Simulation summary

La2RuScO6 (lanthanum ruthenium scandium oxide) [P4/mmm, #123], at 3 GPa; PBE; density of states within about 0.2 eV of the Fermi energy 0.286 states/eV per atom; electron spin polarization in an energy window around E_F -38.73 %